GeO6Pb2 [#60] was studied in SCAN, where its net magnetic moment equals 0.00 μB per atom.
Within r2SCAN+rVV10, Cs2TlBiSe3 [P-1] is found to have a net magnetic moment of 0.00 μB per atom.
Within r²SCAN, Al5Hf2Ir5Os5Ti2Zr [#119] is found to have a net magnetic moment of 0.00 μB per atom.
Within r²SCAN, calcium yttrium germanide (Ca5YGe3) [#44] is found to have a net magnetic moment of 0.00 μB per atom.
Within r2SCAN+rVV10, sodium mercury telluride (Na2HgTe) [#225] is found to have a net magnetic moment of 0.00 μB per atom.
Within HSE06, indium tantalum oxide (In2Ta4O11) [#167] is found to have a net magnetic moment of 0.00 μB per atom.
Ba2ZnO2F2 [Cmce] was studied in r²SCAN, where its net magnetic moment equals 0.00 μB per atom.
LiSr15(O2)16 [Cm] was studied in r2SCAN0 (remark: the magnetic order is undecided), where its net magnetic moment equals 0.02 μB per atom.